CrPC (R-3m), at 3 GPa; r2SCAN+rVV10; electronic DOS in a window of about ±0.2 eV centered on the Fermi energy 0.482 states/eV per atom